{"formula": "Ir₂SnAs₄Te (001)", "sg": "Pnnm", "xc": "r2SCAN meta-GGA", "E_surf [J m⁻²]": 0.79}
{"formula": "LuRu₂P₂", "sg": "I4/mmm", "xc": "r2SCAN meta-GGA", "ΔH_f [eV/atom]": -1.08}
{"formula": "Sr₂ZrSnSi₂O₁₀", "sg": "Pna2₁", "xc": "HSE06 hybrid DFT", "ε(0)": 11.6}
{"formula": "Cu4Mg8Al3GeSe16", "sg": "Cm", "xc": "r2SCANh", "ΔH_f [eV/atom]": -1.06}
{"formula": "BaCaSi₄O₁₀", "sg": "P4/ncc", "xc": "r2SCAN meta-GGA", "ΔH_f [eV/atom]": -3.13}
{"formula": "NaGaTe2", "sg": "Fdd2", "xc": "r2SCAN+rVV10", "calculated min. direct gap [eV]": 2.03}
{"formula": "CaCu₃O₄", "sg": "Pm3̄n", "xc": "r2SCAN meta-GGA", "maximum local magnetic moment [μB]": 0.52, "μ_0M_s [T]": 0.00, "energy gain of the FM state over the most stable alternative spin configuration [meV per magnetic atom]": -52}
{"formula": "CuAlGeSiP4", "sg": "I-4", "xc": "r2SCAN meta-GGA", "density ρ [g cm⁻³]": 3.45, "energy relative to the most stable decomposition products [meV atom⁻¹]": -1, "E_coh per atom [eV/atom]": 4.05}